First-principles data

Compound & Symmetry & Case & Method & Remark & Result \\
\hline
gas-phase EI fragmentation pathway CoOCl + e⁻ → CoCl + O⁺ + 2e⁻ & - & - & r2SCAN-D4//ωB97X-D3(BJ) & not checked against measurements & thermochemical threshold energy at 0 K 18.48 eV \\
NO adsorbate layer on the mixed Ni–Si termination of NiSi(010) (axis convention b < a < c) & - & supercell area of 1.16 nm² & rev-vdW-DF2 & not checked against measurements; at best metastable in rev-vdW-DF2 & mean adsorption energy per adsorbate (negative if bound) (13.9 per nm²) -1.47 eV \\
α-cristobalite SiO2(101) with 4.9 single Si-OH groups per nm² & - & etch step (*O)Si(OH)3 + H2O(g) + H2O(g) → *OH + H2O(g) + Si(OH)4(g) (H2O breaking the last Si-O back bond, with a second H2O as the proton's relay; once the site has reacted with 2 H2O), 1.63 nm² supercell & RPBE//r2SCAN+rVV10 & r2SCAN+rVV10 missed its lab check on barriers; a higher saddle may lie on the way; the saddle covers only a later part of the step & activation barrier (from the adsorbed state) 2.85 eV; transition-state energy (relative to the separated reactants) 2.11 eV \\
zirconium monosilicide (ZrSi) & No. 63 & interstitial nitrogen (N(i)) & PBEsol & not checked against measurements & formation energy relative to that of N's most stable site (extreme Zr-rich limit, where a native defect costs no energy) 2.24 eV; formation energy relative to that of N's most stable site (extreme Si-rich limit, where a native defect costs no energy) 0.00 eV; formation energy relative to that of N's most stable site (chemical potentials midway between their two extremes) 0.30 eV \\
the reaction SiHCl3* → SiHCl2* + Cl* on Si-terminated C54-TiSi2(111) & - & - & harmonic transition-state theory on r2SCAN+rVV10//rev-vdW-DF2 & the same calculation in rev-vdW-DF2 missed its lab check on barriers; an adsorbed state has a lower form, perhaps behind a barrier; a pose with a barely broken bond is lower; a lower path, on which other bonds change too, may exist & log10 of the forward rate constant in s⁻¹ (200 °C) 4.6; log10 of the forward rate constant in s⁻¹ (300 °C) 5.9; log10 of the forward rate constant in s⁻¹ (400 °C) 6.8 \\
W-for-Zr substitution in amorphous Zr41Si11N48 & - & averaged over sites & RPBE on r2SCAN geometries & not checked against measurements; a learned potential made the glass; some hops don't start from their lowest state; sites were chosen for an easy hop of the host's atom & barrier to hop into a neighbouring Zr vacancy 1.86 eV \\
Ta(NMe2)5 adsorbed on chlorinated rutile TiO2(110), with 2.6 terminal Cl and 2.6 bridging Cl per nm² & - & undissociated, 0.87 molecules/nm² & r2SCAN+rVV10 & the gap nearly closes, so it's sensitive to the cell and method & deformation energy of the surface 0.47 eV; deformation energy of the adsorbate 0.45 eV; interaction energy of the deformed adsorbate and surface -2.28 eV; nonlocal dispersion term of the adsorption energy -0.91 eV \\
CCCCC* dissociation into CCCC* and C* on Mo(110) & - & - & optB88-vdW//rev-vdW-DF2 & the same calculation in rev-vdW-DF2 missed its lab check & activation barrier from the adsorbed reactant 0.84 eV \\